Formula; Case; Functional; Remark; Quadrupole coupling C_Q of ¹¹⁵In [MHz]
amorphous InGaZnO4 of low density (5.53 g/cm³); "In atom (bonded to 6 O; 2.81 Å from the defect) at interstitial H (charge +1; as a hydroxyl; nearest metals Zn at 2.5 Å, Zn at 2.5 Å, In at 2.8 Å, Zn at 3.4 Å and In at 3.5 Å)"; LAK on r2SCAN geometries; "such values missed their lab check, which had only other elements; a learned potential made the glass; the sign means little, as η is near 1"; -238